First-principles data

TiO2-II (Pbcn) by PBEsol+DMFT -> largest lasting moment of a d shell in the paramagnet 0.025 μB, largest instantaneous moment of a d shell 1.156 μB
Bi2STeCl2 (P3m1), O substituting for Cl (site 1 of 2), 1 in 8 by r²SCAN (remark: doubtful: it includes the strain energy of another functional's geometry) -> substitution energy 1.02 eV
In5Sb3S3 (No. 25) by HSE -> formation energy -0.36 eV per atom
NiAg2Zn5(100) surface (No. 139), slab thickness = 6.0 Å by HSE -> theoretical band gap 0.00 eV